formula & space group & case & theory & remark & result \\
\hline
epitaxial Ir strained to the in-plane lattice of Ag(110) & - & - & r2SCAN+rVV10 & this method missed its lab check on wetting & ΔE$_{f}$ (ML 1) per atom vs. unstrained bulk metal, negative for wetting 2.39 eV; incremental formation energy per atom of layer 2 vs. unstrained bulk metal -0.48 eV; formation energy of the first monolayer per unit area, from the bulk metal and the bare substrate 3.26 J/m²; first-layer binding energy per atom with respect to isolated gas-phase atoms (positive if bound) 5.19 eV; energy per atom to bury the first monolayer beneath the top substrate layer -0.76 eV \\
ClF$_{3}$ adsorbate on a clean amorphous InGaZnO$_{4}$ substrate & - & coverage 0.86 per nm², reacted: split into F2Cl (on In and O) and F (on Zn), 1 Cl-F bond opened & rev-vdW-DF2//r2SCAN+rVV10 & not checked against measurements; one small patch, and a learned potential made the glass; other products may be lower & reaction energy for chemisorption from the gas, with reaction at the surface (negative = exothermic) -2.42 eV \\
gas-phase reaction Ge2H6 + NH3 → GeH2(GeH3)(NH2) + H2 & - & - & PBE0-D3(BJ) & - & absolute wavenumber of the transition state's imaginary normal mode 956 1/cm; length of the N-H bond being cleaved at the first-order saddle point 1.134 Å; length of the Ge-H bond being cleaved at the first-order saddle point 2.178 Å; transition-state H-H bond length (bond being formed) 1.272 Å; d$_{TS}$(Ge-N), forming bond 1.996 Å \\
bare NiAl(110) & - & surface Ni atom (bonded to 6 Al and 4 Ni, and to N of the adsorbate; 0.1 Å below the adsorbate-free surface's top heavy atom) beside intact adsorbed NH, coverage 1.08 per nm² & r2SCAN on r2SCAN+rVV10 geometries & - & atoms-in-molecules (AIM) charge on Ni in the ground state -1.15 e; Bader atomic charge q(Ni) in the core-hole final state, hole charge counted -0.52 e \\
one He atom on free-standing monolayer h-BN with a four-atom hole (one N and its three neighbours) whose 6 rim atoms are replaced by O & - & - & RPBE-D3(0) on r2SCAN+rVV10 geometries & r2SCAN+rVV10 missed its lab check on the few such cases measured & adsorption energy at the physisorption minimum (negative for binding) -0.033 eV \\
dried non-crystalline SiO$_{2}$ with strained, surface-exposed Si and free OH at an areal density of 1.4 nm⁻² & - & surface Si atom (bonded to H and 3 O; 1.4 Å below the adsorbate-free surface's top heavy atom) beside reacted Si2H6 (split into H5Si2 (on O) and H (on Si)), at a coverage of 0.69/nm² & HSE06 ΔSCF on r2SCAN+rVV10 geometries & its lab check passed, but had no case like this; one small patch, and a learned potential made the glass; the surface is metastable, as it has a lower form; other products may be lower & Si 2p3/2 core-level binding energy (CLBE, from the surface's pre-adsorption vacuum level, aligned to one measured peak) 108.57 eV; Si 2p3/2 relative binding energy (substrate line set to zero) -0.28 eV \\
Cu & Fm$\bar{3}$m & cleavage fracture on a (111) plane decorated with Mg_Cu substitutional defects, 4.52 Mg atoms/nm² (1 per 4 primitive surface cells), charge-neutral supercell, cleaved between atomic layers 2.06 Å apart & DFT-r2SCAN & not checked against measurements & Griffith work of fracture after relaxation (both fracture surfaces together) 2.66 J/m² \\
Fd-3m Si_(1−x)Ga_x with x = 1.56% (7.7×10²⁰ substitutional Ga atoms per cm³) & - & periodically doped with neutral impurities, r2SCAN cell parameters from before doping, excluding SOC & LAK on r2SCAN geometries & not checked against measurements & distance of E$_{F}$ below the VB edge 0.240 eV; distance of the Fermi level below the bottom of the conduction band 1.297 eV \\
amorphous phase of In-Ga-Zn-O with 1:1:4 cation stoichiometry & - & O atom (bonded to 2 In and 2 Zn; 3.51 Å from the defect) at an O vacancy (charge +2; the missing O was bonded to 2 In, 1 Ga and 1 Zn; nearest metals In at 1.9 Å, Zn at 2.0 Å, Ga at 2.4 Å, In at 2.6 Å and Zn at 3.2 Å) & LAK on r2SCAN geometries & such values missed their lab check; a learned potential made the glass & ¹⁷O quadrupolar coupling constant C_Q 2.50 MHz \\
Sb_6 cluster adsorbed on a freestanding MoS$_{2}$ monolayer with a top-side S vacancy concentration of 1/16 & - & most stable structure located, not reacted with the substrate & HSE06+D3(BJ)//r2SCAN+rVV10 & the same calculation in r2SCAN+rVV10 missed its lab check; each separated part has a vacancy of its own & island binding energy per atom with respect to well-separated adatoms (> 0 if bound) -0.97 eV; E_4 + E_2 − E$_{N}$ (adsorbed clusters, N the total number of atoms) 0.11 eV \\
reaction B(CH$_{3}$)$_{3}$(g) + Si$_{2}$H$_{6}$(g) → CH$_{3}$B(CH$_{3}$)SiH$_{3}$(g) + SiH$_{3}$CH$_{3}$(g) & - & - & transition-state theory with Eckart tunneling on r2SCAN-D4//ωB97X-D3(BJ) & not checked against measurements & decadic logarithm of the reaction rate constant in cm³ per molecule per second at 100 °C in the high-pressure limit -38.3; decadic logarithm of the reaction rate constant in cm³ per molecule per second at 200 °C in the high-pressure limit -33.4; decadic logarithm of the reaction rate constant in cm³ per molecule per second at 300 °C in the high-pressure limit -30.1; decadic logarithm of the reaction rate constant in cm³ per molecule per second at 400 °C in the high-pressure limit -27.8 \\
carbon segregated at the Mo(110)∥TiN(001) coincidence interface & - & area per solute 0.84 nm², supercell with 12:10 surface cells, rotation angle 26.2°, in-plane strains in TiN of -1.9% and -4.1% & RPBE & the same calculation in r2SCAN missed its lab check; an idealized interface, with no sites tried inside the TiN; the fracture surfaces are metastable & change in ideal work of separation per segregant atom, Rice-Wang thermodynamic model, segregant on the TiN fracture surface (negative if embrittling) 3.45 eV \\
saddle point for F migration into the Al/Ir-terminated (110) surface of IrAl & - & F at 2.0 at./nm², between its strongest binding sites 0 to 2.15 Å and 2.15 to 4.3 Å under the surface & rev-vdW-DF2 & - & F vib. freq. (fixed host, lower of 2 modes ⊥ to path) 395 1/cm; vibrational wavenumber of F in the frozen host (upper of two modes normal to the path) 643 1/cm \\
gaseous GaCl(OH2) & - & name: aquachlorogallium & ωB97M-V without VV10//ωB97X-D3(BJ) & - & permanent dipole moment 3.29 D \\
ZrSi & Cmcm & point defect V$_{\mathrm{Si}}$ & RPBE + transition-state theory with r2SCAN vibrations & the same calculation in r2SCAN missed its lab check on diffusion in compounds & log₁₀ of the defect's own diffusivity parallel to a (cm²/s, not multiplied by defect concentration) at 300 °C -32.2 \\
amorphous phase of In-Ga-Zn-O with 2:1:1 cation stoichiometry & - & Ga atom (neighbours O at 1.81, 1.81 and 1.85 Å; nearest metal Zn at 2.62 Å; 2.45 Å from the defect) with the most spin in its sphere at an O vacancy holding one H (charge 0; as H on metal; the missing O was bonded to 3 In and 1 Ga; nearest metals In at 1.8 Å, In at 2.4 Å, Ga at 2.5 Å, In at 3.5 Å and In at 3.6 Å) & DFT-r2SCAN & a learned potential made the glass; this form is never the stable one in HSE06 & s-orbital spin population in the atom's PAW sphere 0.052 electrons; p contribution to the atom's net spin in its projector augmented-wave (PAW) sphere 0.089 electrons; net spin of d character in the atom's projector augmented-wave sphere 0.018 electrons \\